Cs<sub>2</sub>H<sub>6</sub>Sn [Fm-3m] / DFT-PBEsol / hole mass (harmonic mean over directions) 1.195 m_e / shear modulus (Hill average) 7.37 GPa / Young's modulus (Hill average) 18.94 GPa / elastic constant C11 23.50 GPa / elastic constant C12 10.34 GPa